DFT results

reaction Rh(acac)(CO)2* + O* → Rh(acac)(CO)* + CO2* on Rh(211) precovered with 7.9 O per nm², 1.78 nm² cell, acac: acetylacetonate | optB88-vdW//rev-vdW-DF2 (remark: the same calculation in rev-vdW-DF2 missed its lab check on clean surfaces' barriers; the surface itself rearranges; the layer rearranges into a higher form than its reference, and a lower one may exist; the barrier may be too high, as the path starts above the reactants' lowest state; the barrier may be too low, as DFT didn't follow the whole path; DFT didn't follow the whole path) | activation barrier with respect to the separately adsorbed reactants: 2.56 eV
surface step Al(C2H5)3F* + ZrF3* → Al(C2H5)2F* + Zr(C2H5)F3* at the Al-terminated (110) facet of D0_23-type ZrAl3 | RPBE//rev-vdW-DF2 (remark: the path's real top is probably higher; only an estimate, as no saddle converged) | activation barrier with respect to the separately adsorbed reactants: 0.35 eV
*H2O + *O → 2 *OH over RuAl(110) (Al/Ru-terminated) | RPBE//rev-vdW-DF2 | activation barrier with respect to the separately adsorbed reactants: 0.48 eV
reaction Ir(hfac)(CO)2* + O* → Ir(CF3C(O)CC(CF3)O)(CO)2* + OH* on Ir(111) precovered with 5.0 O per nm², 1.61 nm² cell, hfac: hexafluoroacetylacetonate | rev-vdW-DF2 (remark: this method missed its lab check on clean surfaces' barriers) | activation barrier with respect to the separately adsorbed reactants: 1.87 eV
the reaction TiF4* + H* → TiF3* + HF* on Si-terminated C54-TiSi2(111) precovered with 17.6 H per nm², 1.36 nm² cell | RPBE//rev-vdW-DF2 (remark: the surface itself rearranges; the layer has a lower arrangement that the search missed; the barrier may be too high, as the path starts above the reactants' lowest state; the layer rearranges into a higher form than its reference, and a lower one may exist; the search may have missed a lower arrangement of the layer; may include a further rebuilding of the surface; a lower path, on which other bonds change too, may exist; the barrier may be too low, as DFT didn't follow the whole path) | activation barrier with respect to the separately adsorbed reactants: 3.16 eV
reaction Ru(EtCp)(dmpd)* + H* → Ru(dmpd)* + EtCpH* on Ru(10-11), EtCpH: 1-ethylcyclopentadiene, dmpd: 2,4-dimethylpentadienyl | r²SCAN+rVV10//rev-vdW-DF2 (remark: the same calculation in rev-vdW-DF2 missed its lab check; the path may rise further; only an estimate, as no saddle converged) | activation barrier with respect to the separately adsorbed reactants: 1.49 eV
the reaction MoCp2Cl2* + Si* → MoCp2Cl* + SiCl* on Mo(110) precovered with 11.4 Si per nm², 1.75 nm² cell | RPBE//rev-vdW-DF2 (remark: the surface itself rearranges) | activation barrier with respect to the separately adsorbed reactants: 0.32 eV